Calculated properties

zircon-type HfSiO4, p-type transport / r2SCAN + spin-orbit coupling / (S²σ/τ)_max at room temperature subject to abs(S) ≥ 100 μV/K 9.1 ×10¹⁰ W/(m K² s)